Computed values

hybrid DFT (HSE06) gives the (11-20) facet of In4AlN2As3 (R3m) (7.8 Å film) a calculated smallest direct gap of 1.044 eV.

HSE03 predicts that the (11-20) facet of ordered Cd0.5Hg0.5Te (P3m1) (4.6 Å film) has a calculated smallest direct gap of 2.420 eV.